DFT results

Calculations on O6SnV2 in P-31m (ferromagnetic order) with WC yield a net magnetization of 0.21 μ_B/atom.
With PBEsol, we obtain for spinel MgO4V2 (remark: not the ground state) a net magnetization of 0.54 μ_B/atom.
With vdW-DF-C09, we obtain for CrMn2Fe in Fm-3m (remark: doubtful) a net magnetization of 1.10 μ_B/atom.
Calculations on MnZn12 in Im-3 with r2SCAN yield a net magnetization of 0.27 μ_B/atom.
Calculations on MnO4Pd in P21/c with HSE06 yield a net magnetization of 0.00 μ_B/atom.
Calculations on CoCuAl4O8 in F-43m with HSE06 yield a net magnetization of 0.29 μ_B/atom.
Calculations on TiMnPdCd in Pmmm (+1.5% biaxial strain in the (010) plane, other dimensions held) with PBEsol (remark: doubtful) yield a net magnetization of 0.31 μ_B/atom.
With HSE12s, we obtain for DySnO in P4/nmm (remark: not the ground state) a net magnetization of 1.68 μ_B/atom.
Calculations on Sm2MnIr2 in C2/m with PBEsol yield a net magnetization of 2.26 μ_B/atom.
Calculations on CuFeGa2 in P4/mmm with r2SCAN (remark: doubtful: it relaxed to a cell whose proportions differ from the given one's by over 8%) yield a net magnetization of 0.60 μ_B/atom.
With LDA+SOC, we obtain for FeNSc3 in Pm-3m a net magnetization of 0.18 μ_B/atom.
Calculations on Ga3Mg2Mn in R-3m with r2SCAN yield a net magnetization of 0.00 μ_B/atom.